DFT results

Compound, Symmetry, Case, Theory, Static dielectric constant
ScGaAl2N4, P3m1, -, DFT (PBE), 11
vacancy-ordered double perovskite cesium zirconium iodide, -, -1.6% biaxial strain in the (001) plane, DFT (PBEsol), 10